Calculated properties

hexagonal Pd₅Cu₃ (space group P6₃/mcm) | LDA (remark: doubtful: it includes the strain energy of another functional's geometry) | ΔE (vs. P4/mmm phase): 142.7 meV per atom
CoNi (space group Pm-3m) | r2SCAN+SOC (remark: doubtful: it includes the strain energy of another functional's geometry) | ΔE (vs. P4/mmm phase): 146.3 meV per atom